Ru4Pt3 in #139, Pt_Ru^× defect (site 2 of 2), 35-atom cell | r2SCAN+D3(BJ)-ATM | average DOS within approximately ±0.4 eV of the Fermi level 0.878 states/eV per atom